DFT results

1. P21/c ZrO2 with 3.12% of the cations replaced by In and 3.12% by Ta, σ = 0, single SQS configuration, Zr30InTaO64: r2SCAN+rVV10 Bader charge of In (average) 2.04 e, Bader charge of Zr (average) 2.68 e, Bader charge of Ta (average) 3.03 e, Bader charge of O (average) -1.34 e
2. sliding parallel H-MoTe2 bilayer (initial stacking AbA BcB, final stacking AbA CaC), compressed along the stacking direction at 1 GPa, stacking written bottom first, anions in caps: LDA (remark: not checked against measurements) monolayer (1L) 2D stiffness C11 96.5 N/m, monolayer (1L) 2D stiffness C12 20.2 N/m
3. gas-phase EI fragmentation SiF2I2 + e⁻ → [SiF2I]⁺ + I + 2e⁻: CCSD(T)//ωB97X-D3(BJ) (remark: not checked against measurements) thermochemical threshold at 0 K 11.21 eV
4. two-atom system of uncharged Ta and Os in free space, vs. E_cm, classical scattering on the repulsive part of V(r), lowest state found: scalar-relativistic ωB97M-V (remark: not checked against measurements) momentum-transfer cross section at 100 eV 4.97 Å², momentum-transfer cross section at 300 eV 3.46 Å², momentum-transfer cross section at 1000 eV 2.13 Å², momentum-transfer cross section at 3000 eV 1.27 Å²
5. H_i defect in amorphous In-Zn oxide, cation ratio In:Zn = 1:2, realization no. 3 of the 156-atom cell, electron chemical potential at the CBM, atomic reference ½H2: DD-PBE0 (remark: a learned potential made the glass; the activation energy is too high, to judge by measurements) formation plus migration energy for long-range diffusion, from the lowest-energy site, charge state +1 0.38 eV
6. a-SiO2 with OH:Si = 1:6 (Si36O75H6 cell), reaction Si-OH + H2 → Si-H + H2O of one molecule with one Si-OH bond, one 1.6 Å bond screened for low product energy, nearest neighbours 4 O for the attacked Si and 1 H plus 1 Si for the leaving O, whose bond angle is 118°: transition-state theory on r2SCAN+rVV10 (remark: not checked against measurements; the glass is a bond-switching model; may be several orders of magnitude too high; the highest of 2 saddles; no tunnelling or back reaction) intrinsic rate constant at 25 °C with the molecule in place at the bond (log10 of the value in s⁻¹) -33.6, log₁₀ k_eff (effective rate per bond in s⁻¹, equilibrium with 1 bar gas, 25 °C) -34.9
7. P42/nmc ZrO2 containing 6.25 cation% Ga, 6.25 cation% Sc and compensating vacancies on 3.12% of O sites, σ = 0, single SQS configuration, Zr28Ga2Sc2O62: LDA (remark: not checked against measurements) mean optical dielectric constant 5.45
8. B19 WIr (Pmma): r²SCAN (remark: not checked against measurements) contribution of open sheets to the total Fermi surface area 78 %, fraction of the total Fermi surface area in closed hole pockets 22 %
9. amorphous Ga2O3, O atom (bonded to 3 Ga at 1.84 to 1.95 Å), defect-free, quenched sample 1: r²SCAN (remark: such values missed their lab check; a learned potential made the glass) ¹⁷O QCC (C_Q) 5.59 MHz, electric-field-gradient (EFG) asymmetry η 0.46
10. two-atom system of uncharged Al and Ni in free space, b = 0 trajectory on the lowest electronic state found, as a function of relative translational energy: scalar-relativistic PBE0 (remark: not checked against measurements) internuclear separation at closest approach for E = 1 eV 1.632 Å, internuclear separation at closest approach for E = 3 eV 1.522 Å, internuclear separation at closest approach for E = 10 eV 1.327 Å, internuclear separation at closest approach for E = 30 eV 1.109 Å, internuclear separation at closest approach for E = 100 eV 0.873 Å, internuclear separation at closest approach for E = 300 eV 0.662 Å
11. monoclinic scandium aluminum nitride (ScAl7N8) (Cm), Be at the Al position (Be_Al), ordered compound, not a random alloy, Wyckoff site 2a, 4 × N at d_avg = 1.91 Å: HSE06 (remark: not checked against measurements) zero-phonon line for electron capture in charge state 0 4.01 eV, relaxation energy E_rel (electron capture, initial charge 0) 0.83 eV, mean phonon energy ħω for electron capture at q = 0 71 meV, lower limit on the Huang–Rhys factor for electron capture by a center of charge 0 11.6, classical barrier for nonradiative electron capture in the 0 charge state 3.06 eV, luminescence peak if a centre of charge 0 captures an electron radiatively 3.18 eV
12. Ir (Fm-3m), P trapped at a vacancy, vacancies in equilibrium, under 1 bar each of PH3 and H2, if no compound forms: r2SCAN+rVV10 on rescaled r2SCAN geometries (remark: not checked against measurements) log10 of the phosphorus solubility (atoms per host atom) at 100 °C -11.7, log10 of the phosphorus solubility (atoms per host atom) at 400 °C -5.4, log10 of the phosphorus solubility (atoms per host atom) at 800 °C -2.3